Task: estimate the PET-OMat-S+D3(BJ) (machine-learned potential) result for CaCdSe2 (R-3m).
Answer: volume 24.1 Å³ per atom